Calculated properties

Sc4CSe3 in Cmmm
functional: r2SCAN
cell parameter a: 7.583 angstrom
cell length b: 10.62 angstrom
unit-cell parameter c: 3.666 angstrom
ρ: 4.822 g/cm3
average nearest-neighbour interatomic distance: 2.493 angstrom
average distance from Se to its 6 nearest neighbors: 2.751 angstrom

CaPd4Bi2 in P42/mnm, strontium dopant on a calcium site (Sr_{Ca}), 1 out of 4
functional: PBEsol
substitution energy: -0.12 eV

MnZnCr4S8 in I-4m2, tin dopant on a chromium site (Sn_{Cr}), 1 out of 8
functional: HSE06
remark: doubtful: the moment doesn't fit the electron count, so bands are partly filled on this k-mesh
theoretical widest gap in the density of states around E_F: 0.998 eV
theoretical occupied-unoccupied gap: 0.000 eV
total spin moment m_s of the cell: 10.5 μ_B
maximum site-projected spin moment: 4.411 μ_B

FePt4 in I4/m
functional: r2SCAN+rVV10
total magnetic moment per atom: 0.95 μB per atom